Sn2SiGeO8 (Immm); r²SCAN (remark: doubtful: it includes the strain energy of another functional's geometry); energy of mixing from SnGeO4 and SnSiO4 in the Cmmm structure 3.489 meV/atom